Calculated properties

β-N4Si3 in P6_3/m, Ca interstitial migration, path: the lowest for long-range travel along one line, charge +2 by r2SCAN (remark: not checked against measurements) => lowest principal component of the activation elastic dipole tensor, transition state minus the orientation average of the ground state (positive if the crystal expands) -0.3 eV, intermediate principal value of the saddle-point elastic dipole tensor relative to the orientation-averaged ground state (positive = expansive) 1.2 eV, largest principal value of the saddle-point elastic dipole tensor relative to the orientationally averaged ground-state dipole tensor (positive for lattice expansion) 1.2 eV
monoclinic HfO2, He interstitial migration, path: the lowest for long-range travel within one plane, charge 0 by r2SCAN (remark: not checked against measurements) => lowest principal component of the activation elastic dipole tensor, transition state minus the orientation average of the ground state (positive if the crystal expands) 1.2 eV, intermediate principal value of the saddle-point elastic dipole tensor relative to the orientation-averaged ground state (positive = expansive) 7.2 eV, largest principal value of the saddle-point elastic dipole tensor relative to the orientationally averaged ground-state dipole tensor (positive for lattice expansion) 10.1 eV
4H-SiC in P63mc, Sn migration by the vacancy mechanism, path: the lowest for long-range travel within one plane, on Si's site, paired with a vacancy of Si, charge -2 by r2SCAN (remark: a rival form or path lies close; the supercell may bias an open shell's anisotropy; not checked against measurements) => lowest principal component of the activation elastic dipole tensor, transition state minus the orientation average of the ground state (positive if the crystal expands) -15.5 eV, intermediate principal value of the saddle-point elastic dipole tensor relative to the orientation-averaged ground state (positive = expansive) -3.9 eV, largest principal value of the saddle-point elastic dipole tensor relative to the orientationally averaged ground-state dipole tensor (positive for lattice expansion) 14.4 eV
alpha-quartz O2Si, vanadium interstitial migration, path: the lowest for long-range travel along one line, charge +2 by HSE06 (remark: the supercell may bias an open shell's anisotropy; not checked against measurements) => lowest principal component of the activation elastic dipole tensor, transition state minus the orientation average of the ground state (positive if the crystal expands) -3.1 eV, intermediate principal value of the saddle-point elastic dipole tensor relative to the orientation-averaged ground state (positive = expansive) 1.5 eV, largest principal value of the saddle-point elastic dipole tensor relative to the orientationally averaged ground-state dipole tensor (positive for lattice expansion) 3.4 eV
Si-I, S interstitial migration, path: the lowest for long-range travel, charge 0 by r2SCAN (remark: this method missed its lab check) => lowest principal component of the activation elastic dipole tensor, transition state minus the orientation average of the ground state (positive if the crystal expands) -9.3 eV, intermediate principal value of the saddle-point elastic dipole tensor relative to the orientation-averaged ground state (positive = expansive) -3.5 eV, largest principal value of the saddle-point elastic dipole tensor relative to the orientationally averaged ground-state dipole tensor (positive for lattice expansion) 11.6 eV
bixbyite In2O3 in Ia-3, Au interstitial migration, path: the lowest for long-range travel, charge +1 by HSE06 (remark: not checked against measurements) => lowest principal component of the activation elastic dipole tensor, transition state minus the orientation average of the ground state (positive if the crystal expands) -2.7 eV, intermediate principal value of the saddle-point elastic dipole tensor relative to the orientation-averaged ground state (positive = expansive) 5.1 eV, largest principal value of the saddle-point elastic dipole tensor relative to the orientationally averaged ground-state dipole tensor (positive for lattice expansion) 10.9 eV
diamond-cubic Ge in Fd-3m, He migration by the interstitial mechanism, path: the lowest for long-range travel, charge 0 by HSE06 (remark: the same calculation in r2SCAN missed its lab check) => lowest principal component of the activation elastic dipole tensor, transition state minus the orientation average of the ground state (positive if the crystal expands) -2.0 eV, intermediate principal value of the saddle-point elastic dipole tensor relative to the orientation-averaged ground state (positive = expansive) 2.8 eV, largest principal value of the saddle-point elastic dipole tensor relative to the orientationally averaged ground-state dipole tensor (positive for lattice expansion) 2.8 eV
cubic BAs in F-43m, O migration by the interstitial mechanism, path: the lowest for long-range travel, charge 0 by r2SCAN (remark: not checked against measurements) => lowest principal component of the activation elastic dipole tensor, transition state minus the orientation average of the ground state (positive if the crystal expands) -17.5 eV, intermediate principal value of the saddle-point elastic dipole tensor relative to the orientation-averaged ground state (positive = expansive) -1.1 eV, largest principal value of the saddle-point elastic dipole tensor relative to the orientationally averaged ground-state dipole tensor (positive for lattice expansion) 13.5 eV
ordered Hf0.5Zr0.5O2 in Pc, Co interstitial migration, an ordered alloy, path: the lowest for long-range travel along one line, charge +3 by r2SCAN (remark: a change of spin could lower the barrier; a rival form or path lies close; the supercell may bias an open shell's anisotropy; not checked against measurements) => lowest principal component of the activation elastic dipole tensor, transition state minus the orientation average of the ground state (positive if the crystal expands) -9.6 eV, intermediate principal value of the saddle-point elastic dipole tensor relative to the orientation-averaged ground state (positive = expansive) 1.4 eV, largest principal value of the saddle-point elastic dipole tensor relative to the orientationally averaged ground-state dipole tensor (positive for lattice expansion) 8.8 eV
beta-Ga2O3 in C2/m, He migration by the interstitial mechanism, path: the lowest for long-range travel along one line, charge 0 by HSE06 (remark: not checked against measurements) => lowest principal component of the activation elastic dipole tensor, transition state minus the orientation average of the ground state (positive if the crystal expands) -1.7 eV, intermediate principal value of the saddle-point elastic dipole tensor relative to the orientation-averaged ground state (positive = expansive) 0.8 eV, largest principal value of the saddle-point elastic dipole tensor relative to the orientationally averaged ground-state dipole tensor (positive for lattice expansion) 7.5 eV
alpha-Al2O3, Ge interstitial migration, path: the lowest for long-range travel, charge +4 by r2SCAN (remark: a rival form or path lies close; not checked against measurements) => lowest principal component of the activation elastic dipole tensor, transition state minus the orientation average of the ground state (positive if the crystal expands) 1.5 eV, intermediate principal value of the saddle-point elastic dipole tensor relative to the orientation-averaged ground state (positive = expansive) 8.7 eV, largest principal value of the saddle-point elastic dipole tensor relative to the orientationally averaged ground-state dipole tensor (positive for lattice expansion) 23.6 eV
wurtzite OZn in P6_3mc, B interstitial migration, path: the lowest for long-range travel within one plane, charge +3 by HSE06 (remark: not checked against measurements) => lowest principal component of the activation elastic dipole tensor, transition state minus the orientation average of the ground state (positive if the crystal expands) -4.8 eV, intermediate principal value of the saddle-point elastic dipole tensor relative to the orientation-averaged ground state (positive = expansive) -4.2 eV, largest principal value of the saddle-point elastic dipole tensor relative to the orientationally averaged ground-state dipole tensor (positive for lattice expansion) 2.0 eV